Simulation summary

Compound & Symmetry & Functional & Volume [Å³/atom] \\
\hline
TiTaNbC$_3$ (titanium tantalum niobium carbide) & Pm, no. 6 & DFT (r2SCAN) & 10.9 \\
In$_6$Al$_2$N$_7$P & Cm, no. 8 & DFT (PBE) & 15.7 \\